Simulation summary

tetragonal TaHfC2 (P4/mmm) by r2SCAN meta-GGA → resistivity times mean free path, ρλ (mean over directions) 9.896 10⁻¹⁶ Ω m², resistivity times mean free path, ρλ (in the basal plane) 10.33 10⁻¹⁶ Ω m², resistivity times mean free path, ρλ (along c) 9.131 10⁻¹⁶ Ω m², Poisson's ratio (Hill average) 0.196, longitudinal speed of sound in a polycrystal 6.568 km/s, transverse speed of sound in a polycrystal 4.037 km/s
RuIrCuAl (P4mm) by r2SCAN meta-GGA → resistivity times mean free path, ρλ (mean over directions) 10.04 10⁻¹⁶ Ω m², resistivity times mean free path, ρλ (in the basal plane) 7.812 10⁻¹⁶ Ω m², resistivity times mean free path, ρλ (along c) 23.37 10⁻¹⁶ Ω m², Poisson's ratio (Hill average) 0.305, longitudinal speed of sound in a polycrystal 5.534 km/s, transverse speed of sound in a polycrystal 2.929 km/s
tetragonal AlCo2W (P4/mmm) by r2SCAN meta-GGA → resistivity times mean free path, ρλ (mean over directions) 13.28 10⁻¹⁶ Ω m², resistivity times mean free path, ρλ (in the basal plane) 12.66 10⁻¹⁶ Ω m², resistivity times mean free path, ρλ (along c) 14.73 10⁻¹⁶ Ω m², Poisson's ratio (Hill average) 0.244, longitudinal speed of sound in a polycrystal 6.331 km/s, transverse speed of sound in a polycrystal 3.683 km/s
trigonal TiCuAg (P3m1) by GGA-PBEsol → resistivity times mean free path, ρλ (mean over directions) 9.249 10⁻¹⁶ Ω m², resistivity times mean free path, ρλ (in the basal plane) 8.202 10⁻¹⁶ Ω m², resistivity times mean free path, ρλ (along c) 12.42 10⁻¹⁶ Ω m², Poisson's ratio (Hill average) 0.391, longitudinal speed of sound in a polycrystal 4.519 km/s, transverse speed of sound in a polycrystal 1.913 km/s
TiTaAl2 (P4/mmm) by r2SCAN meta-GGA → resistivity times mean free path, ρλ (mean over directions) 10.38 10⁻¹⁶ Ω m², resistivity times mean free path, ρλ (in the basal plane) 9.895 10⁻¹⁶ Ω m², resistivity times mean free path, ρλ (along c) 11.51 10⁻¹⁶ Ω m², Poisson's ratio (Hill average) 0.263, longitudinal speed of sound in a polycrystal 5.892 km/s, transverse speed of sound in a polycrystal 3.340 km/s
cubic AlMo3 (Pm-3m) by GGA-PBEsol → resistivity times mean free path, ρλ (mean over directions) 7.477 10⁻¹⁶ Ω m²
tetragonal AuInAg2 (P4/mmm) by GGA-PBEsol → resistivity times mean free path, ρλ (mean over directions) 9.360 10⁻¹⁶ Ω m², resistivity times mean free path, ρλ (in the basal plane) 8.929 10⁻¹⁶ Ω m², resistivity times mean free path, ρλ (along c) 10.36 10⁻¹⁶ Ω m², Poisson's ratio (Hill average) 0.399
trigonal W2Ti (P-3m1) by GGA-PBEsol → resistivity times mean free path, ρλ (mean over directions) 6.668 10⁻¹⁶ Ω m², resistivity times mean free path, ρλ (in the basal plane) 6.426 10⁻¹⁶ Ω m², resistivity times mean free path, ρλ (along c) 7.213 10⁻¹⁶ Ω m², Poisson's ratio (Hill average) 0.339, longitudinal speed of sound in a polycrystal 4.939 km/s, transverse speed of sound in a polycrystal 2.437 km/s
trigonal strontium disilicide (P-3m1) by GGA-PBEsol → resistivity times mean free path, ρλ (mean over directions) 29.12 10⁻¹⁶ Ω m², resistivity times mean free path, ρλ (in the basal plane) 25.66 10⁻¹⁶ Ω m², resistivity times mean free path, ρλ (along c) 39.85 10⁻¹⁶ Ω m², Poisson's ratio (Hill average) 0.249, longitudinal speed of sound in a polycrystal 5.522 km/s, transverse speed of sound in a polycrystal 3.193 km/s
tetragonal Ru2RhTa (P4/mmm) by r2SCAN meta-GGA → resistivity times mean free path, ρλ (mean over directions) 5.886 10⁻¹⁶ Ω m², resistivity times mean free path, ρλ (in the basal plane) 5.791 10⁻¹⁶ Ω m², resistivity times mean free path, ρλ (along c) 6.086 10⁻¹⁶ Ω m², Poisson's ratio (Hill average) 0.287, longitudinal speed of sound in a polycrystal 5.932 km/s, transverse speed of sound in a polycrystal 3.243 km/s
rhombohedral MoGeC2 (R3m) by GGA-PBEsol → resistivity times mean free path, ρλ (mean over directions) 19.83 10⁻¹⁶ Ω m², resistivity times mean free path, ρλ (in the basal plane) 15.18 10⁻¹⁶ Ω m², resistivity times mean free path, ρλ (along c) 51.28 10⁻¹⁶ Ω m², Poisson's ratio (Hill average) 0.317, longitudinal speed of sound in a polycrystal 6.897 km/s, transverse speed of sound in a polycrystal 3.570 km/s
hcp lutecium by GGA-PBEsol → resistivity times mean free path, ρλ (mean over directions) 9.466 10⁻¹⁶ Ω m², resistivity times mean free path, ρλ (in the basal plane) 13.56 10⁻¹⁶ Ω m², resistivity times mean free path, ρλ (along c) 5.902 10⁻¹⁶ Ω m², Poisson's ratio (Hill average) 0.212, longitudinal speed of sound in a polycrystal 3.040 km/s, transverse speed of sound in a polycrystal 1.838 km/s; vs measured: Poisson's ratio 0.261 (298 K), longitudinal speed of sound 2.765 km/s (293 K), transverse speed of sound 1.574 km/s (293 K)
tetragonal NbHfC2 (P4/mmm), 1 + 1 superlattice by r2SCAN meta-GGA → resistivity times mean free path, ρλ (mean over directions) 10.12 10⁻¹⁶ Ω m², resistivity times mean free path, ρλ (in the basal plane) 10.84 10⁻¹⁶ Ω m², resistivity times mean free path, ρλ (along c) 8.935 10⁻¹⁶ Ω m², Poisson's ratio (Hill average) 0.198, longitudinal speed of sound in a polycrystal 7.338 km/s, transverse speed of sound in a polycrystal 4.504 km/s
tetragonal Al2CuRu (P4/mmm) by GGA-PBEsol → resistivity times mean free path, ρλ (mean over directions) 11.97 10⁻¹⁶ Ω m², resistivity times mean free path, ρλ (in the basal plane) 11.95 10⁻¹⁶ Ω m², resistivity times mean free path, ρλ (along c) 12.01 10⁻¹⁶ Ω m², Poisson's ratio (Hill average) 0.274, longitudinal speed of sound in a polycrystal 6.495 km/s, transverse speed of sound in a polycrystal 3.623 km/s
trigonal NbTaSi (P3m1) by r2SCAN meta-GGA → resistivity times mean free path, ρλ (mean over directions) 14.26 10⁻¹⁶ Ω m², resistivity times mean free path, ρλ (in the basal plane) 12.64 10⁻¹⁶ Ω m², resistivity times mean free path, ρλ (along c) 19.15 10⁻¹⁶ Ω m², Poisson's ratio (Hill average) 0.386, longitudinal speed of sound in a polycrystal 4.816 km/s, transverse speed of sound in a polycrystal 2.078 km/s
alpha-molybdenum diboride (P6/mmm) by r2SCAN meta-GGA → resistivity times mean free path, ρλ (mean over directions) 5.133 10⁻¹⁶ Ω m², resistivity times mean free path, ρλ (in the basal plane) 5.496 10⁻¹⁶ Ω m², resistivity times mean free path, ρλ (along c) 4.534 10⁻¹⁶ Ω m², Poisson's ratio (Hill average) 0.265, longitudinal speed of sound in a polycrystal 8.560 km/s, transverse speed of sound in a polycrystal 4.842 km/s
NbAs (P63/mmc) by GGA-PBEsol → resistivity times mean free path, ρλ (mean over directions) 25.61 10⁻¹⁶ Ω m², resistivity times mean free path, ρλ (in the basal plane) 26.21 10⁻¹⁶ Ω m², resistivity times mean free path, ρλ (along c) 24.49 10⁻¹⁶ Ω m², Poisson's ratio (Hill average) 0.326, longitudinal speed of sound in a polycrystal 5.558 km/s, transverse speed of sound in a polycrystal 2.827 km/s
tetragonal Al2CuRh (P4/mmm) by GGA-PBEsol → resistivity times mean free path, ρλ (mean over directions) 11.33 10⁻¹⁶ Ω m², resistivity times mean free path, ρλ (in the basal plane) 15.13 10⁻¹⁶ Ω m², resistivity times mean free path, ρλ (along c) 7.543 10⁻¹⁶ Ω m², Poisson's ratio (Hill average) 0.309, longitudinal speed of sound in a polycrystal 6.137 km/s, transverse speed of sound in a polycrystal 3.228 km/s
hexagonal W2CSi (P-6m2) by GGA-PBEsol → resistivity times mean free path, ρλ (mean over directions) 15.22 10⁻¹⁶ Ω m², resistivity times mean free path, ρλ (in the basal plane) 19.21 10⁻¹⁶ Ω m², resistivity times mean free path, ρλ (along c) 10.75 10⁻¹⁶ Ω m², Poisson's ratio (Hill average) 0.254, longitudinal speed of sound in a polycrystal 6.275 km/s, transverse speed of sound in a polycrystal 3.604 km/s
HfMoCO (P3m1) by GGA-PBEsol → resistivity times mean free path, ρλ (mean over directions) 22.80 10⁻¹⁶ Ω m², resistivity times mean free path, ρλ (in the basal plane) 16.65 10⁻¹⁶ Ω m², resistivity times mean free path, ρλ (along c) 87.34 10⁻¹⁶ Ω m², Poisson's ratio (Hill average) 0.293, longitudinal speed of sound in a polycrystal 6.217 km/s, transverse speed of sound in a polycrystal 3.366 km/s
TaCo2Al (P4/mmm) by r2SCAN meta-GGA → resistivity times mean free path, ρλ (mean over directions) 8.588 10⁻¹⁶ Ω m², resistivity times mean free path, ρλ (in the basal plane) 8.358 10⁻¹⁶ Ω m², resistivity times mean free path, ρλ (along c) 9.088 10⁻¹⁶ Ω m², Poisson's ratio (Hill average) 0.292, longitudinal speed of sound in a polycrystal 5.783 km/s, transverse speed of sound in a polycrystal 3.134 km/s
AlB2-type niobium diboride by r2SCAN meta-GGA → resistivity times mean free path, ρλ (mean over directions) 6.013 10⁻¹⁶ Ω m², resistivity times mean free path, ρλ (in the basal plane) 6.112 10⁻¹⁶ Ω m², resistivity times mean free path, ρλ (along c) 5.825 10⁻¹⁶ Ω m², Poisson's ratio (Hill average) 0.211, longitudinal speed of sound in a polycrystal 9.182 km/s, transverse speed of sound in a polycrystal 5.558 km/s
rhombohedral MoWC (R3m) by GGA-PBEsol → resistivity times mean free path, ρλ (mean over directions) 8.293 10⁻¹⁶ Ω m², resistivity times mean free path, ρλ (in the basal plane) 7.287 10⁻¹⁶ Ω m², resistivity times mean free path, ρλ (along c) 11.45 10⁻¹⁶ Ω m², Poisson's ratio (Hill average) 0.306, longitudinal speed of sound in a polycrystal 6.195 km/s, transverse speed of sound in a polycrystal 3.274 km/s
hexagonal close-packed elemental sodium by GGA-PBEsol → resistivity times mean free path, ρλ (mean over directions) 13.99 10⁻¹⁶ Ω m², resistivity times mean free path, ρλ (in the basal plane) 13.98 10⁻¹⁶ Ω m², resistivity times mean free path, ρλ (along c) 14.02 10⁻¹⁶ Ω m², Poisson's ratio (Hill average) 0.331, longitudinal speed of sound in a polycrystal 3.354 km/s, transverse speed of sound in a polycrystal 1.684 km/s; vs measured: Na (Im-3m): transverse speed of sound 1.62 km/s (at 12 MHz); Na (bcc, Im-3m): Poisson's ratio 0.34 (298 K), longitudinal speed of sound 3310 m/s
rhombohedral TiHfC (R3m) by GGA-PBEsol → resistivity times mean free path, ρλ (mean over directions) 13.25 10⁻¹⁶ Ω m², resistivity times mean free path, ρλ (in the basal plane) 11.62 10⁻¹⁶ Ω m², resistivity times mean free path, ρλ (along c) 18.42 10⁻¹⁶ Ω m², Poisson's ratio (Hill average) 0.259, longitudinal speed of sound in a polycrystal 5.240 km/s, transverse speed of sound in a polycrystal 2.989 km/s
rhombohedral Al2PAs (R-3m) by GGA-PBEsol → resistivity times mean free path, ρλ (mean over directions) 14.05 10⁻¹⁶ Ω m², resistivity times mean free path, ρλ (in the basal plane) 13.13 10⁻¹⁶ Ω m², resistivity times mean free path, ρλ (along c) 16.35 10⁻¹⁶ Ω m², Poisson's ratio (Hill average) 0.287, longitudinal speed of sound in a polycrystal 6.466 km/s, transverse speed of sound in a polycrystal 3.537 km/s
AlB2-type TaB2 (P6/mmm) by r2SCAN meta-GGA → resistivity times mean free path, ρλ (mean over directions) 5.833 10⁻¹⁶ Ω m², resistivity times mean free path, ρλ (in the basal plane) 5.904 10⁻¹⁶ Ω m², resistivity times mean free path, ρλ (along c) 5.696 10⁻¹⁶ Ω m², Poisson's ratio (Hill average) 0.230, longitudinal speed of sound in a polycrystal 6.950 km/s, transverse speed of sound in a polycrystal 4.117 km/s
NbHfCN (P4/mmm) by r2SCAN meta-GGA → resistivity times mean free path, ρλ (mean over directions) 7.505 10⁻¹⁶ Ω m², resistivity times mean free path, ρλ (in the basal plane) 7.633 10⁻¹⁶ Ω m², resistivity times mean free path, ρλ (along c) 7.262 10⁻¹⁶ Ω m², Poisson's ratio (Hill average) 0.235, longitudinal speed of sound in a polycrystal 7.095 km/s, transverse speed of sound in a polycrystal 4.178 km/s
tetragonal CuRuTi2 (P4mm) by GGA-PBEsol → resistivity times mean free path, ρλ (mean over directions) 9.863 10⁻¹⁶ Ω m², resistivity times mean free path, ρλ (in the basal plane) 10.57 10⁻¹⁶ Ω m², resistivity times mean free path, ρλ (along c) 8.699 10⁻¹⁶ Ω m², Poisson's ratio (Hill average) 0.315, longitudinal speed of sound in a polycrystal 5.873 km/s, transverse speed of sound in a polycrystal 3.050 km/s
cubic AuLi3 (Fm-3m), -3% uniaxial strain along [001] by r2SCAN meta-GGA (remark: doubtful: the differences between the cells may be largely numerical noise or rounding) → resistivity times mean free path, ρλ (mean over directions) 12.26 10⁻¹⁶ Ω m², resistivity times mean free path, ρλ (in the basal plane) 12.19 10⁻¹⁶ Ω m², resistivity times mean free path, ρλ (along c) 12.39 10⁻¹⁶ Ω m²
hexagonal NbTiN2 (P-6m2) by r2SCAN meta-GGA → resistivity times mean free path, ρλ (mean over directions) 12.87 10⁻¹⁶ Ω m², resistivity times mean free path, ρλ (in the basal plane) 10.41 10⁻¹⁶ Ω m², resistivity times mean free path, ρλ (along c) 24.38 10⁻¹⁶ Ω m², Poisson's ratio (Hill average) 0.247, longitudinal speed of sound in a polycrystal 8.924 km/s, transverse speed of sound in a polycrystal 5.175 km/s
trigonal WMoCAl (P3m1) by GGA-PBEsol → resistivity times mean free path, ρλ (mean over directions) 11.24 10⁻¹⁶ Ω m², resistivity times mean free path, ρλ (in the basal plane) 8.892 10⁻¹⁶ Ω m², resistivity times mean free path, ρλ (along c) 23.82 10⁻¹⁶ Ω m², Poisson's ratio (Hill average) 0.284, longitudinal speed of sound in a polycrystal 6.228 km/s, transverse speed of sound in a polycrystal 3.419 km/s